When Cs2LiCl3 (C2/c) is calculated with r²SCAN+rVV10, the m*_h,a is 1.4 m0. We ran r²SCAN+rVV10 on C14H14CdN4S2 (P21/c) and found that its hole eff. mass (18° from [101]) is 12 m0, its hole eff. mass (4° from [10−1]) is 24 m0 and its hole effective mass along the b axis is 25 m0.